DFT results

At the harmonic transition-state theory on optB88-vdW//rev-vdW-DF2 level, the surface reaction Ir(cyclo[CH2CHCHCHCHCH])_ads → Ir_ads + cyclo[CH2CHCHCHCHCH]_ads on Ir(100) (remark: the same calculation in rev-vdW-DF2 missed its lab check on barriers; an earlier saddle may be higher) shows a lg(k_fwd/s⁻¹) at 200 °C of 4.7, a lg(k_fwd/s⁻¹) at 300 °C of 5.9, a lg(k_fwd/s⁻¹) at 400 °C of 6.8 and a log10(k_rev/s⁻¹) at 300 °C, per site at unit coverages of 1.2. According to harmonic transition-state theory on RPBE//rev-vdW-DF2, the reaction SiOC(CF3)(CHC(CF3)(O))* → hfac* + Si* on Rh(100) (hfac: hexafluoroacetylacetonate) (remark: the barrier may be too low, as DFT didn't follow the whole path) has a lg(k_fwd/s⁻¹) at 200 °C of 5.8, a lg(k_fwd/s⁻¹) at 300 °C of 7.1, a lg(k_fwd/s⁻¹) at 400 °C of 8.0 and a log10(k_rev/s⁻¹) at 300 °C, per site at unit coverages of 5.6. At the harmonic transition-state theory on rev-vdW-DF2 level, RuF5* + Zn* → RuF4* + ZnF* over Ru(0001) at an Zn precoverage of 15.7 per nm² (in-plane cell area 1.02 nm²) (remark: this method missed its lab check on clean surfaces' barriers; an adsorbed state may be short-lived; it may split as it lands; the barrier may be too low, as DFT didn't follow the whole path; no saddle, as the path falls straight to the products; may be too fast, as any rise to the separated fragments isn't counted) shows a log10 k_fwd (s⁻¹ per site, unit coverages) at 200 °C of 11.5, a log10 k_fwd (s⁻¹ per site, unit coverages) at 300 °C of 11.6 and a log10 k_fwd (s⁻¹ per site, unit coverages) at 400 °C of 11.7. At the harmonic transition-state theory on RPBE//rev-vdW-DF2 level, the reaction CH3CH(CH3)OH* → CH3CH(CH2)OH* + H* on Mo(110) precovered with 2.9 (CH3)3CN per nm² (1.75 nm² cell) (remark: may be too fast, as any rise to the separated fragments isn't counted; the reactant is unbound in this method, so this means little) shows a lg(k_fwd/s⁻¹) at 200 °C of 1.3, a lg(k_fwd/s⁻¹) at 300 °C of 3.1 and a lg(k_fwd/s⁻¹) at 400 °C of 4.4. According to harmonic transition-state theory on optB88-vdW//rev-vdW-DF2, the dissociation step Al(N(CH3)2)Cl_ads → Al(N(CH3)2)_ads + Cl_ads at the Al/Ru-terminated (110) face of RuAl (remark: the same calculation in rev-vdW-DF2 missed its lab check on barriers) has a lg(k_fwd/s⁻¹) at 200 °C of 9.0, a lg(k_fwd/s⁻¹) at 300 °C of 9.5, a lg(k_fwd/s⁻¹) at 400 °C of 9.9 and a log10(k_rev/s⁻¹) at 300 °C, per site at unit coverages of 11.3.